First-principles data

amorphous HfO₂ with 6.7 OH/nm², full inhibitor layer of trichloro(propyl)silane (bound by Si(nPr)Cl3 + H* → SiC3H7Cl2* + HCl), 1.19 nm² supercell, coverage of 2.5 molecules/nm²
functional: optB88-vdW//r2SCAN+rVV10
remark: r2SCAN+rVV10 missed its lab check on layers' densities and losses; one patch of a glass that a learned potential made
mean ΔEr per molecule: -0.90 eV
re-adsorption reaction energy of the least strongly bound molecule: -0.74 eV

amorphous Al₂O₃ with 7.2 OH/nm², full inhibitor layer of pinacolborane (bound by HBpin + H* → BC6H12O2* + H2), 1.11 nm² supercell, coverage of 2.7 molecules/nm²
functional: HSE06-D3(BJ)//r2SCAN+rVV10
remark: r2SCAN+rVV10 missed its lab check on layers' densities and losses; one patch of a glass that a learned potential made; the slab has a lower form
mean ΔEr per molecule: -1.63 eV
re-adsorption reaction energy of the least strongly bound molecule: -1.44 eV